LDA predicts that FeCu (P4/mmm) has a calculated VBM–CBM gap of 0.0 eV.